Ge(001)-(2×1) with all other surface sites capped by H, reaction InCl3(g) → InCl2* + Cl* (dissociative adsorption) at the two atoms of one dimer (bare Ge and bare Ge), 2.56 nm² supercell
functional: HSE06-D3(BJ)//r²SCAN+rVV10 with a ωB97M-V cluster correction
remark: r2SCAN+rVV10 missed its lab check on barriers; a higher saddle may lie on the way; no saddle was found
activation barrier relative to the start of the reaction pathway: 0.11 eV

a-SiO$_2$ with Si-CH$_3$ species at an areal density of 4.1 nm⁻², etch step (*O)2Si(CH3)2 + HF(g) + H2O(g) → (*O)2SiF(CH3) + CH4(g) + H2O(g) (HF replacing CH3, with H2O as the proton's relay), 1.45 nm² slab cell, reaction at the Si with starting bonds of 1.64 and 1.65 Å to O and 1.84 and 1.85 Å to C, of which the 1.85 Å one is cleaved
functional: HSE06-D3(BJ)//r²SCAN+rVV10 with a ωB97M-V cluster correction
remark: r2SCAN+rVV10 missed its lab check on barriers; may include the release of crowding strain; one patch of a glass that a learned potential made; one site of one small amorphous model
forward barrier from the adsorbed state: 2.32 eV

β-Si3N4(0001) with 6.0 NH2 and 6.0 NH per nm², etch step (*N)2(*NH)Si(OCH3) + HF(g) + H2O(g) → (*N)2(*NH)SiF + CH3OH(g) + H2O(g) (HF replacing OCH3, with H2O as the proton's relay), 1.50 nm² cell
functional: rev-vdW-DF2//r²SCAN+rVV10
remark: r2SCAN+rVV10 missed its lab check on barriers; a lower path may exist; a proton is already shared or passed in the adsorbed state
forward barrier from the adsorbed state: 1.80 eV